Calculated properties

Compound, Symmetry, System, Method, Remark, Principal component of A(⁶⁷Zn) with the smallest absolute value [MHz], Intermediate-magnitude principal value of the ⁶⁷Zn hyperfine tensor [MHz], Largest-magnitude principal value of the ⁶⁷Zn hyperfine tensor [MHz]
InGaZnO4, P2/m, "Al on Ga's site next to a vacancy of Zn, Ga and Zn ordered in rows, charge -1, spin 1/2, about C1 symmetry, nucleus: Zn with 4 O at 1.97 to 1.99 Å, 1.99 Å from the atom with the most spin", HSE06, this charge is never the stable one; the isotropic part lacks core polarization, -14.5, -15.0, -18.2
wurtzite zinc oxide, P63mc, "(N_O–N_O) defect complex, charge -1, spin 1/2, about Cs symmetry, nucleus: Zn with 2 N at 1.95 to 1.96 Å and 2 O at 2.01 Å, 1.95 Å from the atom with the most spin", HSE06, the isotropic part lacks core polarization, -81.2, -104, -122